compound  space group  case  functional  specific surface energy [J/m²]
Nb4Mo3Cr  P4/mmm  (110) surface, 4.5 Å film  PBEsol+SOC  2.8
Sc₄TiN₅  #139  (110)-oriented surface, 4.4 Å film  GGA-PBEsol  1.4